fluorinated monoclinic HfO2(-111), with 18.3 F per nm², surface Hf atom (bonded to 3 O and 4 F, and to C of the adsorbate; 2.2 Å below the adsorbate-free surface's top heavy atom) beside intact adsorbed AlMe3, coverage 0.76 per nm²
functional: r2SCAN+rVV10
remark: the surface is metastable, as it has a lower form; partly dissociated, with a bond stretched by over 18%; at best metastable, as a reacted form is lower; a bond of the surface opens
min. Hf-O bond distance: 1.97 angstrom
distance from Hf to its farthest bonded O neighbor: 2.24 angstrom
min. Hf-F bond distance: 2.17 angstrom
distance from Hf to its farthest bonded F neighbor: 2.29 angstrom
distance from surface Hf to the bonded C atom of the adsorbate: 2.31 angstrom